Simulation summary

1. unsupported (011̄2) slab of corundum-type α-Al₂O₃ (space group R3̄c) containing 8 cation layers, indexed on a 4.8 × 4.8 × 13.0 Å cell, 2×2 cell, bare, doped with 1 La for Al per 97 Å² cell, dopants in the outermost cation layer: r2SCAN+rVV10 (remark: not checked against measurements) mean effective coordination number of La 3.8, mean bond length of La 2.262 Å, mean Bader charge of La 2.12 e, mean change in the bond vectors far from the dopants 0.00 Å